{"compound": "Pd6MgSi4", "space_group": "No. 187", "method": "DFT-r2SCAN", "absorptive part of the interband relative permittivity at 3 eV": 15, "absorptive part of the interband relative permittivity at 5 eV": 6.8}
{"compound": "Ti3PO2", "space_group": "P-3m1", "method": "DFT-r2SCAN", "absorptive part of the interband relative permittivity at 3 eV": 6.5, "absorptive part of the interband relative permittivity at 5 eV": 4.6}
{"compound": "Mg2IrZn", "space_group": "Cmcm", "method": "DFT-r2SCAN", "absorptive part of the interband relative permittivity at 0.5 eV": 26, "absorptive part of the interband relative permittivity at 0.75 eV": 21, "absorptive part of the interband relative permittivity at 1 eV": 25, "absorptive part of the interband relative permittivity at 1.25 eV": 23, "absorptive part of the interband relative permittivity at 1.5 eV": 19, "absorptive part of the interband relative permittivity at 2 eV": 17}
{"compound": "Co2Y3Si7", "space_group": "No. 38", "method": "DFT-r2SCAN", "absorptive part of the interband relative permittivity at 3 eV": 17, "absorptive part of the interband relative permittivity at 5 eV": 10}
{"compound": "Rb3Ag2MgBr9", "space_group": "P-3m1", "method": "r2SCAN+rVV10", "absorptive part of the interband relative permittivity at 0.5 eV": 21, "absorptive part of the interband relative permittivity at 0.75 eV": 11, "absorptive part of the interband relative permittivity at 1 eV": 11, "absorptive part of the interband relative permittivity at 1.25 eV": 3.1, "absorptive part of the interband relative permittivity at 1.5 eV": 1.5, "absorptive part of the interband relative permittivity at 2 eV": 1.8}
{"compound": "TiV5C3", "space_group": "C2/m", "method": "DFT-r2SCAN", "absorptive part of the interband relative permittivity at 0.5 eV": 59, "absorptive part of the interband relative permittivity at 0.75 eV": 39, "absorptive part of the interband relative permittivity at 1 eV": 31, "absorptive part of the interband relative permittivity at 1.25 eV": 29, "absorptive part of the interband relative permittivity at 1.5 eV": 25, "absorptive part of the interband relative permittivity at 2 eV": 24}
{"compound": "Sn3Sc7C2", "space_group": "No. 65", "method": "DFT-r2SCAN", "absorptive part of the interband relative permittivity at 0.5 eV": 21, "absorptive part of the interband relative permittivity at 0.75 eV": 12, "absorptive part of the interband relative permittivity at 1 eV": 13, "absorptive part of the interband relative permittivity at 1.25 eV": 16, "absorptive part of the interband relative permittivity at 1.5 eV": 19, "absorptive part of the interband relative permittivity at 2 eV": 18}
{"compound": "CsCl-type RhIn", "space_group": "Pm-3m", "method": "DFT-r2SCAN", "absorptive part of the interband relative permittivity at 0.5 eV": 17, "absorptive part of the interband relative permittivity at 0.75 eV": 22, "absorptive part of the interband relative permittivity at 1 eV": 19, "absorptive part of the interband relative permittivity at 1.25 eV": 17, "absorptive part of the interband relative permittivity at 1.5 eV": 15, "absorptive part of the interband relative permittivity at 2 eV": 16}
{"compound": "AgLaCaSi3", "space_group": "No. 69", "method": "DFT-r2SCAN", "absorptive part of the interband relative permittivity at 3 eV": 15, "absorptive part of the interband relative permittivity at 5 eV": 8.0}
{"compound": "ZnRuMg", "space_group": "No. 74", "method": "DFT-r2SCAN", "absorptive part of the interband relative permittivity at 3 eV": 14, "absorptive part of the interband relative permittivity at 5 eV": 5.5}
{"compound": "Mg2Cu3Al2", "space_group": "R-3m", "method": "DFT-r2SCAN", "absorptive part of the interband relative permittivity at 0.5 eV": 47, "absorptive part of the interband relative permittivity at 0.75 eV": 27, "absorptive part of the interband relative permittivity at 1 eV": 10, "absorptive part of the interband relative permittivity at 1.25 eV": 5.8, "absorptive part of the interband relative permittivity at 1.5 eV": 5.3, "absorptive part of the interband relative permittivity at 2 eV": 9.8}
{"compound": "Sn4CuPdBa2", "space_group": "No. 38", "method": "DFT-r2SCAN", "absorptive part of the interband relative permittivity at 0.5 eV": 57, "absorptive part of the interband relative permittivity at 0.75 eV": 30, "absorptive part of the interband relative permittivity at 1 eV": 21, "absorptive part of the interband relative permittivity at 1.25 eV": 16, "absorptive part of the interband relative permittivity at 1.5 eV": 14, "absorptive part of the interband relative permittivity at 2 eV": 13}